First-principles data

[PBEsol] low-cristobalite SiO2(101) (single-silanol coverage: 4.9 nm⁻²), band of the Mo-O stretch of O bonded to Mo (one mode per cell) at the reacting site before the step O-MoOCl3* + H2S → O-MoOCl2(SH)* + HCl (earlier: MoOCl4 binds at O-H and loses Cl as HCl), simulation cell of 1.6 nm²: mean length of the stretching bonds = 1.658 Å
[PBEsol] H-terminated Si(110) (apart from the reaction site), band of the Si-Cl stretch of Cl bonded to Si (mixed with the motion of the slab's own bonds; one mode per cell) at the reacting site after the step SiCl4(g) → SiCl3* + Cl* (at two bonded surface atoms (bare Si and bare Si)), simulation cell of 1.3 nm² (remark: the product may have lower forms): mean length of the stretching bonds = 2.092 Å
[rev-vdW-DF2] amorphous InGaZnO4 with a surface OH density of 6.9 nm⁻², band of the Ga-O stretch of O bonded to Ga, In and Zn (mixed with the Zn-O stretch of O bonded to two Ga and two Zn; one mode per cell) at the reacting site before the step O-H* + O-ZnEt* → (O)2Zn* + C2H6 (earlier: ZnEt2 binds at O-H and loses Et as C2H6), simulation cell of 1.2 nm² (remark: one small patch, and a learned potential made the glass): mean length of the stretching bonds = 1.914 Å